r2SCAN+rVV10+SOC gives tungsten substituting for tantalum (site 1 of 3) in ordered Ta₀.₇₅Nb₁.₂₅C in P3m1 (site fraction 1/12) an electronic density of states near the Fermi level (within about 0.4 eV) of 0.329 states/eV per atom.
r2SCAN+SOC gives Ca₂IrPd₃Ga₄ intermetallic in C222 an electronic density of states near the Fermi level (within about 0.4 eV) of 0.406 states/eV per atom.
r2SCAN+SOC gives neutral nitrogen in an interstitial position in RhCu₇ intermetallic in Fm3̄m (Rh-rich limit, 32-atom supercell) a defect formation energy of 1.5 eV.
DFT (PBEsol) predicts that ThCr2Si2-type BaRu2As2 in I4/mmm has a mean atomic volume of 21 Å^3/atom.
DFT (PBEsol) predicts that the CdGe₂O₅ (100) surface in P1̄ (slab thickness = 9.7 Å) has a γ_surf of 1.1 J/m².
rVV10 gives GaGeTe₃ in P3̄1m an electronic density of states near the Fermi level (within about 0.4 eV) of 0.417 states/eV per atom, an isotropic shear modulus μ (Hill approximation) of 12.06 GPa, a VRH Young's modulus of 31.47 GPa, a C11 of 65.24 GPa, a C12 of 27.71 GPa and a C13 of 12.17 GPa.
HSEsol gives a (110) slab of nickel aluminum sulfide (NiAlS₂) in I4̄2d (slab thickness = 5.5 Å) a highest spin magnetic moment among all atomic sites of 0.963 μ_B.
DFT (PBEsol) gives the (010) surface of Li2PtO3 in C2/m (4.5 Å film) a work function Φ of 4.9 eV.